Calculated properties

| Formula | Symmetry | Case | Functional | IP [eV] |
|---|---|---|---|---|
| MgGeO3 | C2/m | (001) surface plane, film 11.9 angstroms in thickness | HSE06@PBE | 8.48 |